Calculated properties

[HSE06] O vacancy decorated with NH near the interface of amorphous La2O3 on amorphous SiO2, in the amorphous La2O3, 1.8 Å away from interface 1 (remark: one site in one model; the passivant doesn't stay bonded at the defect; this method missed its lab check): isotropic N-14 hyperfine coupling of the atom with the most spin (charge state +3) = 21.7 MHz
[HSE06] O vacancy with 2 N in place of 2 O beside it near the interface of orthorhombic HfO2(100) on amorphous SiO2, 0.7 Å beyond interface 1, inside orthorhombic HfO2 (remark: one site in one model; this method missed its lab check): isotropic N-14 hyperfine coupling of the atom with the most spin (charge state +1) = 28.6 MHz
[HSE06] Ga-site vacancy close to the interface of Si3N4 on the polar Al0.25Ga0.75N faces, 3.9 Å into Al0.25Ga0.75N from interface 2, N-face Al0.25Ga0.75N (000-1) / Si3N4, 4-fold N coordination (remark: one site in one model; the defect moves or rebonds away from this site; this method missed its lab check): isotropic N-14 hyperfine coupling of the atom with the most spin (charge state -2) = 32.8 MHz
[HSE06] N on O's site near the interface of amorphous HfO2 on amorphous InGa3Zn2O8, 0.1 Å into the amorphous InGa3Zn2O8 from interface 1, at a site bonded to 2 Hf + 1 In (remark: one site in one model; this method missed its lab check): isotropic N-14 hyperfine coupling of the atom with the most spin (charge state +3) = 20.2 MHz